With LDA, we obtain for NbWS3Se [P3m1] a density of states within about 0.2 eV of the Fermi level of 0.446 states/eV per atom.
Calculations on CoCuO2 [#123] with PBE (remark: not the ground state) yield a net magnetic moment of 0.00 μB/atom.
With PET-MAD-S 1.6 (machine-learned potential), we obtain for ordered In0.25Ga0.75N [#156] a formation energy of -0.48 eV/atom.
Calculations on TaN [#194] (lattice fixed to that of HfN) with PBE (remark: doubtful) yield a mean Fermi velocity of 4.987 10⁵ m/s.
With MS2, we obtain for ReSSe [#160] (remark: doubtful: it includes the strain energy of another functional's geometry) a formation energy of -0.13 eV/atom.
Calculations on ordered Hf0.2Ti0.8N [#166] ((0001) plane strained biaxially by -2%) with PBE yield a density of states within about 0.2 eV of the Fermi level of 0.409 states/eV per atom.
Calculations on high quartz (SiO2) ((0001) plane strained biaxially by -2.4%) with PBE+D3 (remark: doubtful) yield a hole mass (harmonic mean over directions) of 2.107 m_e.
Calculations on VCu3Se2S2 [#35] ((010) plane strained biaxially by +1.2%) with r2SCAN yield a lattice constant a of 7.709 Å, a lattice constant b of 7.823 Å, a lattice constant c of 5.542 Å, a density of 4.607 g/cm³, a mean distance to the nearest neighbour of 2.271 Å and a shortest distance from Se to its first shell of neighbours of 2.341 Å.
With PBEsol, we obtain for Sn4PbS5 [#139] (under uniaxial strain of -2% in the [001] direction) a mean transverse strain of 0.187 %.
Calculations on ordered BaZr0.5Ti0.5O3 [#225] (biaxially strained by +4.5% in the (001) plane, cell otherwise fixed) with PBE yield a mean distance to the nearest neighbour of 2.249 Å, a shortest distance from O to its first shell of neighbours of 1.985 Å and a longest distance from O to its first shell of neighbours of 2.195 Å.
Calculations on CuAu-ordered Ga2PAs [P-4m2] with PET-OMat-S (machine-learned potential) yield a volume of 22.3 Å³/atom.
Calculations on InBNP [P3m1] with PBEsol yield a lowest optical phonon at the zone centre (negative if imaginary) of 127.7 cm⁻¹.
With LDA, we obtain for PtIrMo4Nb2 [#6] (under uniaxial strain of +0.8% in the [010] direction) a volume of 15.5 Å³/atom.
Calculations on LuLaO3 [#12] (uniaxial [010] strain of +1.5%, laterally clamped) with MACE-MPA-0 (machine-learned potential) yield an energy relative to the unstrained cell of 1.927 meV/atom and a uniaxial stress, positive in tension of 2.759 GPa.
With LDA, we obtain for beta-RuNb a density of states within about 0.2 eV of the Fermi level of 1.486 states/eV per atom and a mean Fermi velocity of 3.291 10⁵ m/s.
Calculations on ordered Hf0.25Zr0.75O2 [#38] ((001) plane strained biaxially by +1.5%) with PBE yield an energy relative to the unstrained cell of 7.978 meV/atom and a mean in-plane stress, positive in tension of 7.657 GPa.